compound	system	theory	remark	result
Si(100)-(2×1), with one Br on each dimer atom	one impact of a neutral 5 eV F atom, incident along the normal, on a line that passes 0.93 Å from Br 2.1 Å above the top and 0.70 Å from Si at the top, slab at 0 K, depths below the host's highest atom, negative above it	r²SCAN molecular dynamics	one trajectory, not a mean	ΔPE at 181.6 fs 2.32 eV; ΔPE at 517.6 fs 1.48 eV
fluorinated monoclinic HfO2(-111), with 18.3 F per nm², after 4.6 exchanges per nm² of O for 2 F	one impact of a neutral 25 eV Ar atom, incident along the normal, aimed at a point 0.1 Å from the highest Hf atom, on a line that passes 1.35 Å from F 1.2 Å above the top and 1.67 Å from F 1.0 Å above the top, slab at 0 K, depths below the host's highest atom, negative above it	r²SCAN molecular dynamics	the total energy wasn't well conserved; one trajectory, not a mean	ΔPE at 42.8 fs 5.88 eV; ΔPE at 53.2 fs 8.08 eV; ΔPE at 64 fs 9.32 eV; ΔPE at 74.9 fs 8.60 eV; ΔPE at 115.3 fs 8.48 eV; ΔPE at 407.6 fs 7.57 eV